When the reaction OH* + OctPO3H2 → C8H18O3P* + H2O (with further changes of bonds; OctPO3H2 = octylphosphonic acid) on amorphous HfO2 film surface with an areal OH density of 6.7/nm² (supercell area of 2.39 nm²) is calculated with HSE06-D3(BJ)//r2SCAN+rVV10 (remark: not checked against measurements; one patch of a glass that a learned potential made; the gaseous product is hardly bound there), the reaction energy (from the separated reactants to the adsorbed products) is -2.47 eV.